KNaO in P4/nmm, tetragonal by TM → V/N 16.2 Å³/atom
BiInS3 in P21/m, monoclinic, -1.6% biaxial strain in the (010) plane by PBEsol → V/N 24.3 Å³/atom